Relaxed structures from a DFT study of Ir(EtCp)(cod) adsorbed on Ir(111) precovered with 5.6 CO per nm²

They can include metastable forms and reference structures, such as a clean host or a free molecule. Learned potentials proposed many of the starting structures, and made any amorphous part.

A slab (C24H21Ir151O9), relaxed in rev-vdW-DF2 with the first 100 atoms held:
205
Lattice="13.643 0 0 -6.8215 11.8152 0 0 0 32.5" pbc="T T F"
Ir 1.364 0.788 6
Ir 4.093 0.788 6
Ir 6.821 0.788 6
Ir 9.55 0.788 6
Ir 12.279 0.788 6
Ir 0 3.151 6
Ir 2.729 3.151 6
Ir 5.457 3.151 6
Ir 8.186 3.151 6
Ir 10.914 3.151 6
Ir -1.364 5.514 6
Ir 1.364 5.514 6
Ir 4.093 5.514 6
Ir 6.822 5.514 6
Ir 9.55 5.514 6
Ir -2.729 7.877 6
Ir 0 7.877 6
Ir 2.729 7.877 6
Ir 5.457 7.877 6
Ir 8.186 7.877 6
Ir -4.093 10.24 6
Ir -1.364 10.24 6
Ir 1.364 10.24 6
Ir 4.093 10.24 6
Ir 6.822 10.24 6
Ir 0 0 8.228
Ir 2.729 0 8.228
Ir 5.457 0 8.228
Ir 8.186 0 8.228
Ir 10.914 0 8.228
Ir -1.364 2.363 8.228
Ir 1.364 2.363 8.228
Ir 4.093 2.363 8.228
Ir 6.822 2.363 8.228
Ir 9.55 2.363 8.228
Ir -2.729 4.726 8.228
Ir 0 4.726 8.228
Ir 2.729 4.726 8.228
Ir 5.457 4.726 8.228
Ir 8.186 4.726 8.228
Ir -4.093 7.089 8.228
Ir -1.364 7.089 8.228
Ir 1.364 7.089 8.228
Ir 4.093 7.089 8.228
Ir 6.821 7.089 8.228
Ir -5.457 9.452 8.228
Ir -2.729 9.452 8.228
Ir 0 9.452 8.228
Ir 2.729 9.452 8.228
Ir 5.457 9.452 8.228
Ir 0 1.575 10.456
Ir 2.729 1.575 10.456
Ir 5.457 1.575 10.456
Ir 8.186 1.575 10.456
Ir 10.914 1.575 10.456
Ir -1.364 3.938 10.456
Ir 1.364 3.938 10.456
Ir 4.093 3.938 10.456
Ir 6.822 3.938 10.456
Ir 9.55 3.938 10.456
Ir -2.729 6.301 10.456
Ir 0 6.301 10.456
Ir 2.729 6.301 10.456
Ir 5.457 6.301 10.456
Ir 8.186 6.301 10.456
Ir -4.093 8.665 10.456
Ir -1.364 8.665 10.456
Ir 1.364 8.665 10.456
Ir 4.093 8.665 10.456
Ir 6.821 8.665 10.456
Ir -5.457 11.027 10.456
Ir -2.729 11.027 10.456
Ir 0 11.027 10.456
Ir 2.729 11.027 10.456
Ir 5.457 11.027 10.456
Ir 1.364 0.788 12.684
Ir 4.093 0.788 12.684
Ir 6.821 0.788 12.684
Ir 9.55 0.788 12.684
Ir 12.279 0.788 12.684
Ir 0 3.151 12.684
Ir 2.729 3.151 12.684
Ir 5.457 3.151 12.684
Ir 8.186 3.151 12.684
Ir 10.914 3.151 12.684
Ir -1.364 5.514 12.684
Ir 1.364 5.514 12.684
Ir 4.093 5.514 12.684
Ir 6.822 5.514 12.684
Ir 9.55 5.514 12.684
Ir -2.729 7.877 12.684
Ir 0 7.877 12.684
Ir 2.729 7.877 12.684
Ir 5.457 7.877 12.684
Ir 8.186 7.877 12.684
Ir -4.093 10.24 12.684
Ir -1.364 10.24 12.684
Ir 1.364 10.24 12.684
Ir 4.093 10.24 12.684
Ir 6.822 10.24 12.684
Ir 2.722 0.021 14.915
Ir 5.459 0.005 14.888
Ir 8.187 0.005 14.895
Ir -1.367 2.37 14.897
Ir 1.367 2.36 14.894
Ir 4.085 2.358 14.899
Ir 6.838 2.371 14.932
Ir 9.536 2.36 14.903
Ir -2.718 4.724 14.925
Ir -0.018 4.728 14.906
Ir 2.727 4.734 14.894
Ir 5.463 4.722 14.896
Ir 8.18 4.714 14.906
Ir -4.089 7.083 14.897
Ir -1.373 7.072 14.91
Ir 1.373 7.093 14.931
Ir 4.076 7.087 14.908
Ir 6.82 7.094 14.895
Ir -2.73 9.449 14.892
Ir 0.01 9.441 14.905
Ir 2.723 9.44 14.904
Ir 8.164 9.446 14.912
Ir 5.466 9.457 14.931
Ir 4.096 11.808 14.9
Ir 6.809 11.802 14.904
Ir 0.001 1.57 17.047
Ir 10.915 1.577 17.047
Ir 1.366 3.944 17.044
Ir 4.095 3.934 17.041
Ir 5.46 6.302 17.046
Ir 8.184 6.299 17.046
Ir 5.44 1.553 17.063
Ir 9.545 3.929 17.061
Ir -0.006 6.301 17.07
Ir -4.074 8.693 17.061
Ir -1.383 8.688 17.068
Ir 4.089 8.663 17.065
Ir -5.442 11.03 17.07
Ir -2.728 11.026 17.064
Ir -0.026 11.031 17.057
Ir 2.731 11.026 17.05
Ir 2.728 1.581 17.312
Ir 8.194 1.553 17.305
Ir -1.347 3.918 17.305
Ir 6.812 3.961 17.306
Ir -2.741 6.329 17.293
Ir 2.74 6.28 17.305
Ir 6.837 8.645 17.305
Ir 1.353 8.691 17.301
Ir 5.45 11.051 17.308
C 8.306 1.392 19.135
C 2.608 1.923 19.115
C -1.199 3.75 19.133
C 6.708 4.095 19.14
C 2.83 6.071 19.134
C -2.959 6.262 19.113
C 6.892 8.412 19.13
C 1.391 8.785 19.134
C 5.391 11.185 19.144
H -1.291 11.375 19.58
O 2.515 2.196 20.239
H -1.36 8.78 20.227
H -5.155 10.453 20.224
H -3.755 11.508 20.231
O 8.373 1.286 20.288
O -1.099 3.647 20.283
O 6.64 4.177 20.294
O 2.88 5.932 20.283
O -3.118 6.176 20.26
O 6.926 8.252 20.278
O 1.439 8.832 20.293
O 5.362 11.269 20.299
H -3.763 8.552 20.483
C -1.173 10.947 20.606
C -1.895 9.621 20.694
H -0.098 10.755 20.73
C -3.315 9.494 20.812
C -4.241 10.698 20.79
H 4.413 0.82 21.279
C 5.196 0.155 21.669
H 6.048 0.805 21.918
H -1.205 6.523 21.974
H 1.888 0.396 22.213
C -4.615 11.151 22.208
H -5.48 10.563 22.554
H 1.049 7.707 22.656
Ir -2.355 9.157 22.729
C -1.583 7.07 22.835
H 9.888 6.483 22.874
C -2.112 11.28 22.937
H 0.785 10.169 23.088
C -3.479 10.931 23.184
C -2.929 7.025 23.326
C 0.702 8.068 23.636
C -0.783 7.891 23.711
H 2.286 9.545 23.816
H -1.5 11.474 23.825
C 1.189 9.5 23.861
H -3.79 10.909 24.236
H 1.163 7.401 24.388
C -2.997 7.86 24.476
C -1.691 8.421 24.701
H 0.877 9.887 24.843
H -3.889 8.066 25.062
H -1.421 9.082 25.522
